According to r²SCAN, VCrNiAl7 (I4/mmm) has a compression modulus of 121 GPa.